Simulation summary

Cu2Sc2Ge4O13 (space group P21/m), at 300 K by r2SCAN meta-GGA -> frequency at which the normalised accumulated lattice thermal conductivity reaches 50% 48 cm-1, frequency at which the normalised accumulated lattice thermal conductivity reaches 90% 201 cm-1